crystal  symmetry  functional  result
WSrLiF8  I-4, no. 82  r²SCAN+U  formation energy from the elements -3.27 eV atom⁻¹
Ag2SrSiTe4  I222, no. 23  DFT (r2SCAN)  V/N 31.1 A^3/atom